{"formula": "amorphous In-Ga-Zn-O (In:Ga:Zn = 1:3:2)", "case": "O atom (bonded to 1 In and 2 Ga; 3.05 Å from the defect) at interstitial H (charge -1; as a hydroxyl; nearest metals Ga at 2.4 Å, Ga at 2.7 Å, Ga at 2.7 Å, In at 2.7 Å and In at 2.8 Å)", "xc": "LAK on r²SCAN geometries", "remark": "such values missed their lab check; a learned potential made the glass; metals trap two of the electrons, and in HSE06 such forms are almost never as stable as charge +1", "nuclear quadrupole coupling constant C_Q of ¹⁷O [MHz]": 4.33}